Task: estimate the r2SCAN with HSE06 band edges + a polaron self-interaction correction result for Ti at an interstitial site in ZnInGaO$_{4}$ [R3m] (optimal growth conditions for doping, Ti at -3.92 eV on a chemical-potential scale where the pure element is 0) (remark: a lower state may be missing; not checked against measurements).
Answer: E$_{form}$ at the VBM (q = +3) -5.02 eV

Q: What does PBE0-D3(BJ)//ωB97X-D3(BJ) give for the gas-phase dissociative electron attachment e⁻ + SiMe2(OSiMe3)2 → (CH3)3SiOSi(CH3)2OSi(CH2)(CH3)2⁻ + H (parent molecule: octamethyltrisiloxane) (remark: not checked against measurements)?
A: The minimum energy thermochemically required for the reaction at 0 K is 2.93 eV.

Q: What does rev-vdW-DF2 give for loss of one H atom from adsorbed CH$_{3}$CHCH$_{3}$ to the surface, forming CH$_{3}$CHCH$_{2}$* and H*, on Al-terminated Al$_{3}$Ti(110) (remark: not checked against measurements)?
A: The reaction energy with each species adsorbed separately is 0.51 eV.

Task: estimate the HSE06 at r2SCAN's lattice result for a C–Si defect pair ($\mathrm{C_{O}}$–$\mathrm{Si_{Al}}$) in α-Al$_{2}$O$_{3}$ [R-3c] (charge -3, C1 symmetry, local vibrational mode: the highest of 2, shared by the defect's C and Si) (remark: its lab check passed, but had no case like this).
Answer: harmonic frequency 1127 cm^-1

Q: What does transition-state theory on rev-vdW-DF2//r2SCAN+rVV10 give for the reaction BuSH → SBu* + H* (by S-H scission, opening one of the surface's Si-O bonds; BuSH = butanethiol) on F-terminated amorphous SiO$_{2}$ (4.1 F nm⁻²) (1.45 nm² slab cell, gas phase at 10 Pa) (remark: this method missed its lab check on sticking probabilities; an unconfirmed saddle; one patch of a glass that a learned potential made; the slab has a lower form; with estimated vibrations)?
A: The k$_{B}$ T² d ln k/dT for the reaction from the adsorbed state at 250 °C is 1.55 eV, the log10 of the rate constant from the adsorbed state in s⁻¹ at 250 °C is -2.5, the log10 of the reverse rate constant in s⁻¹ at 250 °C is 2.0 and the log10 of the site-normalised forward rate (s⁻¹) at 250 °C, reverse step neglected is -10.8.

Task: estimate the ωB97M-V/SMD//B3LYP-D4 result for the aqueous cleavage of the Si-O bond of SiH2(SiH3)-OH (a cluster model of silicon) by HF with H3O⁺ (direct reaction with 1 molar preassociated etchant, no adduct formed, 3 added explicit waters, not the lowest path identified) (remark: this method missed its lab check).
Answer: effective activation Gibbs energy at 25 °C (maximum rise above the lowest preceding minimum, reactants included) 50.4 kJ/mol

Task: estimate the rev-vdW-DF2 result for the Al(C$_{4}$H$_{10}$O)Cl$_{3}$ crystal (C$_{4}$H$_{10}$O: SMILES CCOCC) (P21/c molecular crystal with 4 formula units in the primitive unit cell) (remark: this method missed its lab check on differences between like compounds; melting and decomposition are ignored; this method overstates metal-organics' vapor pressures, on average over tenfold; this functional's sublimation energies depend on the pseudopotentials).
Answer: log₁₀[p$_{vap}$(25 °C)/Pa] -1.1, log₁₀[p$_{vap}$(50 °C)/Pa] 0.2, log₁₀[p$_{vap}$(100 °C)/Pa] 2.2, log₁₀[p$_{vap}$(150 °C)/Pa] 3.8 and T$_{subl}$ at p$_{sat}$ = 1 Torr 371 K

Task: estimate the transition-state theory on r2SCAN+rVV10 result for the reaction Ge-H* + SiH3Cl → Ge-Cl* + SiH4 on Ge(100)-(2×1):H with one H per dimer atom (1.28 nm² slab cell, gas phase at 10 Pa) (remark: this method missed its lab check on sticking probabilities; a lower path may exist).
Answer: k$_{B}$ T² d ln k/dT for the reaction from the adsorbed state at 250 °C 1.58 eV, log10 of the first-order pre-exponential factor for reaction of the adsorbed species in s⁻¹ at 250 °C 12.7, log10 of the rate constant from the adsorbed state in s⁻¹ at 250 °C -2.5, log10 of the reverse rate constant in s⁻¹ at 250 °C -1.6 and log10 of the reactive sticking probability at 250 °C -16.1

Q: What does transition-state theory on rev-vdW-DF2//r2SCAN+rVV10 give for the reaction [CHO2]* + Ru(tmm)(CO)3 → [CHO2]Ru(tmm)(CO)2* + CO (Ru(tmm)(CO)3 = tricarbonyl(trimethylenemethane)ruthenium) at a full inhibitor layer of HCOOH (bound by HCOOH → CHO2* + ½ H2; 5.6 per nm²) on pristine (100) surface of TiN (1.78 nm² slab cell, gas phase at 10 Pa) (remark: not checked against measurements; from a constrained structure, not a true saddle; with estimated vibrations)?
A: The log10 of the net turnover frequency in s⁻¹ at 150 °C, neglecting competing reactions is -24.4, the log10 of the net turnover frequency in s⁻¹ at 250 °C, neglecting competing reactions is -19.9 and the log10 of the net turnover frequency in s⁻¹ at 350 °C, neglecting competing reactions is -16.7.

Q: What does ωB97M-V/C-PCM//B3LYP-D4 give for the reaction Si(OH)$_{2}$F-OSiH$_{3}$ + CH3COOH (aq, Si-O cleavage, SiO$_{2}$ cluster model) (3 additional explicit H₂O, etchant at 1 mol L⁻¹, associative reaction path) (remark: this method missed its lab check; the change with temperature is unreliable)?
A: The log10 of the reaction rate per bond in 1/s from the Eyring equation at 80 °C with 1 M etchant is -0.4.

Task: estimate the LAK + Boltzmann transport with a constant mean free path result for NiAs-type ScTe (crystal structure from r2SCAN) (remark: not checked against measurements; without dispersion, so weakly bound layers or chains may lie too far apart).
Answer: orbital contribution to the transverse MR ratio (3-axis avg., B·λ = 100 T·nm) 0.69 %, orbital contribution to the transverse MR ratio (3-axis avg., B·λ = 1000 T·nm) 23 %, orbital LMR at B × MFP = 100 T nm (mean of three axes) 0.30 % and orbital LMR at B × MFP = 1000 T nm (mean of three axes) 10 %

Q: What does r2SCAN+rVV10 give for the reaction O-H* + Zr(NMe2)4 → O-Zr(NMe2)3* + HNMe2 (Zr(NMe2)4 = tetrakis(dimethylamido)zirconium) at a full inhibitor layer of bis(dimethylamino)dimethylsilane (bound by SiMe2(NMe2)2 + H* → SiC4H12N* + C2H7N; 2.3 per nm²), less one molecule per cell, on hydroxylated monoclinic ZrO2(-111), with 4.5 bridging OH per nm² (1.33 nm² cell) (remark: not checked against measurements)?
A: The transition-state energy relative to the separated reactants is -1.64 eV, the activation barrier from the adsorbed state is 0.44 eV, the shift of the transition-state energy by the inhibitor, inhibited less uninhibited surface, each at its best site is 0.94 eV, the energy change of reaction from isolated reactants to adsorbed products is -2.25 eV and the energy of the separated products relative to the separated reactants is -2.54 eV.

Q: What does ωB97M-V/C-PCM//B3LYP-D4 give for Hf-N scission by H$_{3}$PO$_{4}$ at an oxidized Hf nitride surface (aqueous, cluster model Hf(OH)$_{3}$-NHHf(OH)$_{3}$) (plus 3 explicit H2O, etchant conc. 1 M, route beginning with attachment of the incoming group to the metal) (remark: this method missed its lab check; the change with temperature is unreliable; rough, as its top isn't a saddle; the metal has fewer neighbors than in many solids, so may react far more easily than its film; the metal may hold too few waters; ωB97M-V's barriers on metals are below measured ones; forms with a further bridge, which can be much lower, were left out)?
A: The log10 of the reaction rate per bond in 1/s from the Eyring equation at 80 °C with 1 M etchant is 2.2 and the log10 of the reaction rate per bond in 1/s from the Eyring equation at 160 °C with 1 M etchant is 4.2.

Task: estimate the B3LYP-D4/C-PCM with no outer waters result for aqueous [Fe(C2H8N2)(H2O)4]²⁺ (octahedral, quintet, ligand bound by 2 amine N; ligand, in any protonation state: ethylenediamine).
Answer: Fe–N(amine) bond length 2.186 Å, minimum Fe–O(H2O) bond distance 2.166 Å and maximum Fe–O(water) bond length 2.192 Å

Task: estimate the ωB97M-V//ωB97X-D3(BJ) result for the gas-phase dissociation Al(allyl)2⁺ → Al(allyl) + allyl⁺ (remark: not checked against measurements).
Answer: E$_{diss}$ at 0 K 3.38 eV

Task: estimate the CCSD(T)//ωB97X-D3(BJ) result for the gas-phase reaction e + BiO → O⁺ + Bi + 2e (remark: not checked against measurements).
Answer: minimum energy thermochemically required for the reaction at 0 K 17.12 eV